AM05 run on NaBaAgSnS4 (space group I-4), neutral vacancy on the Ba sublattice (VBa), 32-site supercell, all Δμ = 0 relative to the elemental phases (remark: doubtful: it includes the strain energy of another functional's geometry) finished: formation enthalpy = 5.42 eV
MACE-MPA-0 (machine-learned potential) run on TaIr2 (space group Cmmm), (010) surface plane, t_film = 12.0 Å finished: E_surf = 2.88 J/m^2
DFT-LDA run on Zr2Mo2C3 (space group P-1), Cl replacing C (ClC) (next to 3 Mo and 3 Zr), 1/15 substitution (remark: doubtful: it includes the strain energy of another functional's geometry) finished: substitutional energy = 2.06 eV
HISS run on GaAs (space group P42/mnm) finished: calculated widest gap in the density of states around EF = 1.601 eV, calculated energy separation between the highest filled and lowest empty states = 1.601 eV; vs experimental value: GaAs (ZnS type, F-43m): band gap = 1.35 eV (298 K)